First-principles data

r2SCAN meta-GGA predicts that Sc4SiSe3(100) surface (I4/mmm) (10.8 Å film) has a vacuum work function of 3.23 eV.